Computed values

Crystal, System, Method, Remark, Result
gaseous Ta(NtBu)F3, name: (tert-butylimido)trifluorotantalum, ωB97X-D3(BJ), -, distance between Ta and N 1.746 Å; center–ligand internuclear distance R(Ta–F) 1.887 Å; θ_F-Ta-F 111 deg; angle subtended at Ta by F and N 108 deg
gaseous Ta(NEtMe)2⁻, "triplet, anion of: bis(ethylmethylamido)tantalum", ωB97X-D3(BJ), a ground state's spin is unsure, center–ligand internuclear distance R(Ta–N) 2.019 Å; θ_N-Ta-N 142 deg
gaseous Ta(NtBu)(OiPr)3, -, PBE0-D3(BJ), -, Ta-N bond length (central atom to ligand) 1.773 Å; Ta-O bond length (central atom to ligand) 1.894 Å; intrinsic atomic orbital charge on the central Ta 1.60 e; atoms-in-molecules (AIM) charge of the central Ta atom 2.75 e
first transition state in the aqueous cleavage of the Ta-N bond of TaO(OH)2-NHTaO(OH)2 (a cluster model of the oxidised surface of a nitride of Ta) by HF with H3O⁺, "3 further explicit waters, etchant at 1 mol/L, its parts already together, a path on which the metal first binds the new group; at this point: Ta-F forms and H transfer", B3LYP-D4/C-PCM, -, "length of the Ta–N bond to the leaving group 2.230 Å; magnitude of the imaginary frequency ν‡ 108 cm⁻¹; r(Ta–F, forming) 3.104 Å; attack angle relative to the bond to the leaving group 94 deg"